cubic Be2 Ge1 (Fm$\bar{3}$m, No. 225) by GGA-PBEsol -> bulk modulus B$_0$ 98 GPa